Computed values

Within PBE, Z-phase CrNbN is found to have a density of states within about 0.2 eV of the Fermi energy of 0.386 states/eV per atom.

AlCu [R-3m] (+2.4% uniaxial strain along [0001], other dimensions held) was studied in PBE, where its density of states within about 0.2 eV of the Fermi energy equals 0.307 states/eV per atom and its mean magnitude of the group velocity on the Fermi surface equals 9.410 10⁵ m/s.

Within PBEsol, W2MoGe3Si3 [I4mm] (-1% biaxial strain in the (001) plane) is found to have a density of states within about 0.2 eV of the Fermi energy of 0.194 states/eV per atom, an energy relative to the unstrained structure of 4.397 meV atom⁻¹ and an average of the two in-plane principal stresses (tension taken as positive) of -4.807 GPa.

PtCuCo [P6_3/mmc, hexagonal] was studied in PBE, where its density of states within about 0.2 eV of the Fermi energy equals 1.291 states/eV per atom, its spin polarization near E_F equals -73.56 % and its max. atomic spin moment m_s equals 1.925 μ_B.